First-principles data

strontium dialuminate(100) surface in Pmn2₁ (outermost layer half a plane of SrO, subsurface Al, from the bulk band edges) was studied in HSE06, where its electron affinity equals 1.57 eV.
Within r²SCAN with HSE06 band edges, the sulfur self-interstitial (Sᵢ) in Cu₂AgPS₄ in I4̄2m (at the allowed chemical potentials that minimize its formation energy) (remark: further charges may be stable) is found to have a formation energy with Fermi level in mid gap of 2.01 eV.
The hydrogen interstitial (Hᵢ) in sulvanite-type NbCu₃Te₄ was studied in DD-RSH-CAM, where its transition level above valence band (+1/0) equals 0.65 eV, its transition level below conduction band (+1/0) equals 0.98 eV, its transition level above valence band (0/-1) equals 0.80 eV and its transition level below conduction band (0/-1) equals 0.83 eV.
Cd on Si's site in beta-Si3N4 in P63/m (in the growth that favours it most) was studied in r²SCAN with HSE06 band edges (remark: further charges may be stable), where its formation energy with Fermi level in mid gap equals 4.19 eV.
Within r2SCAN, Mn at infinite dilution in CrHfP in Pnma (remark: it replaces Cr; with a chemical potential of 0.0 eV for the replaced atom) is found to have a heat of solution from its element of -0.06 eV.
Within HSE06, a pair made of tellurium on the phosphorus site and nitrogen on the phosphorus site (Te_P–N_P) in zinc-blende gallium phosphide in F4̄3m (remark: the host may rearrange around N_P–Te_P(-1)) is found to have a binding energy (positive if they attract) (N_P(0) + Te_P(+1) + 2 e⁻ → N_P–Te_P(-1)) of 0.76 eV.
The (31-1) surface of Y2Mo2C3 in C2/m (ending in Mo over Y2C3) was studied in r2SCAN, where its tensile surface stress averaged over directions equals 1.2 N/m.
Fluorine on the tellurium site (F_Te) in Ga₂TeSe₂ in I4₁md was studied in DD-RSH-CAM, where its transition level above valence band (+1/0) equals 1.50 eV, its transition level below conduction band (+1/0) equals 1.45 eV, its transition level above valence band (0/-1) equals 1.63 eV and its transition level below conduction band (0/-1) equals 1.32 eV.